DD-r2SCAN predicts that a vacancy of Si in Si2N2O [Cmc21] (net spin 0 μB at charge -2 and 1 μB at charge -3, in a metastable form at charge -3) (remark: a lower electronic state was found; one vibration describes it poorly; such values missed their lab check) has a mean number of phonons emitted (Huang–Rhys factor) on relaxing in charge state -2 from the charge -3 geometry of 36, an effective vibrational energy ħΩ of the charge -2 state along the -2/-3 configuration coordinate of 77 meV, a mean number of phonons emitted (Huang–Rhys factor) on relaxing in charge state -3 from the charge -2 geometry of 110 and an effective vibrational energy ħΩ of the charge -3 state along the -2/-3 configuration coordinate of 32 meV.

HISS gives a K_i center in low quartz (silica) (total magnetic moment 0 μB for q = +1 and 1 μB for q = 0) (remark: one charge is never the lowest (negative U); one vibration describes it poorly; such values missed their lab check) a mean number of phonons emitted (Huang–Rhys factor) on relaxing in charge state +1 from the charge 0 geometry of 150, an effective vibrational energy ħΩ of the charge +1 state along the +1/0 configuration coordinate of 22 meV, an effective vibrational energy ħΩ of the charge 0 state along the +1/0 configuration coordinate of 25 meV and an emission linewidth at 0 K for hole capture by the 0 charge state of 0.69 eV.

HISS predicts that a Vac_O center in zircon-type hafnium silicate (total magnetic moment 0 μB for q = +2 and 1 μB for q = +1) (remark: one charge is never the lowest (negative U); one vibration describes it poorly; such values missed their lab check) has a mean number of phonons emitted (Huang–Rhys factor) on relaxing in charge state +2 from the charge +1 geometry of 40, an effective vibrational energy ħΩ of the charge +2 state along the +2/+1 configuration coordinate of 70 meV, a mean number of phonons emitted (Huang–Rhys factor) on relaxing in charge state +1 from the charge +2 geometry of 46, an effective vibrational energy ħΩ of the charge +1 state along the +2/+1 configuration coordinate of 44 meV, a PL band width W(0 K) for electron capture by the +2 state of 0.41 eV and an emission linewidth at 0 K for hole capture by the +1 charge state of 0.59 eV.

DFT-HSE06 gives a Rh_Al center in alpha-aluminum oxide (total magnetic moment 2 μB for q = -2 and 1 μB for q = -3) (remark: one charge is never the lowest (negative U); one vibration describes it poorly; such values missed their lab check) a mean number of phonons emitted (Huang–Rhys factor) on relaxing in charge state -2 from the charge -3 geometry of 78, an effective vibrational energy ħΩ of the charge -2 state along the -2/-3 configuration coordinate of 33 meV, an effective vibrational energy ħΩ of the charge -3 state along the -2/-3 configuration coordinate of 43 meV and an emission linewidth at 0 K for hole capture by the -3 charge state of 0.58 eV.

DFT-r2SCAN predicts that an Au_i center in silicon (net magnetization 1 μB (q = 0), 0 μB (q = -1), metastable geometry for q = 0) (remark: one charge is never the lowest (negative U); one vibration describes it poorly; from an extrapolated curve; such values missed their lab check) has a mean number of phonons emitted (Huang–Rhys factor) on relaxing in charge state 0 from the charge -1 geometry of 48 and a mean number of phonons emitted (Huang–Rhys factor) on relaxing in charge state -1 from the charge 0 geometry of 87.

DFT-HSE06 predicts that a nearest-neighbor Zn_Ga–O_P pair in gallium phosphide (total magnetic moment 1 μB for q = -1 and 0 μB for q = -2) (remark: one charge is never the lowest (negative U); the pair isn't bound at some charges; one vibration describes it poorly; such values missed their lab check) has a mean number of phonons emitted (Huang–Rhys factor) on relaxing in charge state -1 from the charge -2 geometry of 73, an effective vibrational energy ħΩ of the charge -1 state along the -1/-2 configuration coordinate of 16 meV, a mean number of phonons emitted (Huang–Rhys factor) on relaxing in charge state -2 from the charge -1 geometry of 22, an effective vibrational energy ħΩ of the charge -2 state along the -1/-2 configuration coordinate of 19 meV and an emission linewidth at 0 K for hole capture by the -2 charge state of 0.21 eV.

DD-r2SCAN gives a nearest-neighbor H_i–N_C pair in 4H-silicon carbide [P6_3mc] (C(k) site, total magnetization 0 μ_B (q = +2) and 1 μ_B (q = +1)) (remark: a lower electronic state was found; it has rearranged away from the named sites; one charge is never the lowest (negative U); the pair isn't bound at some charges; one vibration describes it poorly; from an extrapolated curve; such values missed their lab check) a mean number of phonons emitted (Huang–Rhys factor) on relaxing in charge state +1 from the charge +2 geometry of 19.

HISS predicts that a Nb_Si center in beta-silicon nitride (total magnetic moment 1 μB for q = -2 and 0 μB for q = -3) (remark: one charge is never the lowest (negative U); one vibration describes it poorly; such values missed their lab check) has a mean number of phonons emitted (Huang–Rhys factor) on relaxing in charge state -2 from the charge -3 geometry of 39, an effective vibrational energy ħΩ of the charge -2 state along the -2/-3 configuration coordinate of 53 meV, a mean number of phonons emitted (Huang–Rhys factor) on relaxing in charge state -3 from the charge -2 geometry of 19 and an effective vibrational energy ħΩ of the charge -3 state along the -2/-3 configuration coordinate of 43 meV.